Simulation summary

[r2SCAN+rVV10] orthorhombic In4Ba5Te4Se7 in #44: volume = 34.0 Å³/atom
[r²SCAN] hexagonal In3RuSc2 in #194: colour CIELAB (L*) = 78, colour CIELAB (a*) = 0.00, colour CIELAB (b*) = 2, colour CIELAB (C*) = 2
[r²SCAN] triclinic Ag2HP3O9 in #2: energy above hull = 7 meV/atom, cohesive energy = 4.68 eV/atom, density = 4.12 g/cm³
[r²SCAN] rhombohedral NbLi7O6 in #146: gap slope with pressure = 13.6 meV/GPa, computed gap slope with log volume = -1.39 eV, computed least direct gap slope with log volume = -2.23 eV, hydrostatic bulk modulus = 102 GPa